ilmenite TiCdO3(0001) surface was studied in RPBE, where its E_ads(H) from RPBE equals 0.11 eV.

h-GaTe(0001) surface was studied in HSE06, as a correction to r2SCAN+rVV10, where its ionisation energy calculated with HSE06 equals 4.59 eV and its electron affinity χ of the lowest-energy surface calculated with HSE06 equals 4.02 eV. In experiments on GaTe (C2/m), the ionisation energy is 4.95 eV.

Within r2SCAN meta-GGA, Ru7Pu4Ge6 [Im-3m] is found to have a formation enthalpy of -0.58 eV/atom.

Within HSE06 hybrid DFT, BeCu2GeS4 [I-42m] is found to have a calculated E_g^dir of 1.73 eV, a calculated E_g^SOC of 1.64 eV, a density of 4.03 g/cm^3 and an energy relative to the most stable decomposition products of 18 meV per atom.

ErTlTe2 [R-3m] was studied in HSE06 hybrid DFT (remark: 4f levels left out), where its calculated E_g^dir equals 2.01 eV.

Fe2ThSi2(105) surface [I4/mmm] was studied in r2SCAN meta-GGA, where its specific surface energy equals 1.71 J/m2.

Within r2SCAN meta-GGA, L12 MnPt3 [Pm-3m] is found to have an average vacancy-set energy of 1.57 eV.

Within r2SCAN+U, orthorhombic VCaO3(120) surface [Pnma] is found to have an E_ads (H2O, metal/metalloid ion site) of -1.07 eV, an E_ads (CO, metal/metalloid ion site) of -0.36 eV and an adsorption energy difference (CO minus H2O) at a metal or metalloid cation site of 0.72 eV.

Zr6ON5 [C2/m] was studied in r2SCANh, where its calculated band gap equals 0.00 eV.

Al8SbAs7 [F-43m] was studied in r2SCAN meta-GGA, where its V/N equals 23.6 A^3/atom.

SrSi7P10 [P1] was studied in HSE06 hybrid DFT, where its calculated E_g^dir equals 1.48 eV and its calculated E_g^SOC equals 1.36 eV.

B1 PbS was studied in vdW-DF3-opt2, where its magnetic moment equals 0.00 μ_B/atom.

Within r2SCAN meta-GGA, ordered Cd0.2Zn0.8S(130) surface [I-4] is found to have a specific surface energy of 0.66 J/m2.

Within r2SCAN meta-GGA, ordered CdSiSb1.5P0.5(310) surface [C2] (remark: may be polar) is found to have a specific surface energy of 0.57 J/m2.

Within r2SCAN+rVV10, Pb3In3Tb2 [P4mm] is found to have a bulk modulus B_0 of 62 GPa.

Within r2SCAN+rVV10, ScVSi [Pmmn] is found to have a formation enthalpy of -0.70 eV/atom.